1. Co₂HfSi₂ [I4/mmm]: GGA-PBEsol bulk modulus 207 GPa
2. RhCoAl₂ [Fm3̄m]: HSE calculated VBM–CBM gap 0.00 eV
3. ZrSiC₂ [P3m1], (0001) biaxial strain, ε = +1.2%: r²SCAN lattice parameter a 3.419 Å, unit-cell edge length c 5.343 Å, density ρ 4.401 g/cm3, average nearest-neighbor distance ⟨dNN⟩ 1.958 Å, shortest Si–neighbor distance in the first coordination shell 1.848 Å, longest Si bond length in the first coordination shell 2.035 Å
4. TiWCN [Pmn2₁]: HSE electronic DOS in a window of about ±0.2 eV centered on the Fermi energy 0.622 states/eV per atom
5. SrPbC₄N₄S₄ [C2]: SevenNet-l3i5 (machine-learned potential) formation energy from the elements -0.24 eV atom⁻¹
6. CoNi₅ [P6̄m2]: HSE mean atomic volume 11.3 Å^3/atom
7. HfTiTe₆ [Pm]: r2SCAN+D3(BJ) density ρ 7.320 g/cm3, average nearest-neighbor distance ⟨dNN⟩ 2.842 Å, lattice parameter a 5.909 Å, lattice constant b 3.832 Å, unit-cell edge length c 10.04 Å, lattice angle β of the conventional cell 98.04 °
8. BaMgZrSe₄ [P4/nbm], (001) biaxial strain, ε = +2.4%: r2SCAN+SOC E(ε) − E(0) 5.739 meV atom⁻¹, mean biaxial stress (tension positive) 1.126 GPa